formula; symmetry; method; result
triclinic K₂Ag₂Cd₂Se₃S; #1; r2SCAN; average distance from S to its 3 nearest neighbors 2.527 angstrom
VZr2Se5S; Cm; r²SCAN+D3(BJ); "average distance from S to its 3 nearest neighbors 2.503 angstrom; average distance from Se to its 3 nearest neighbors 2.633 angstrom"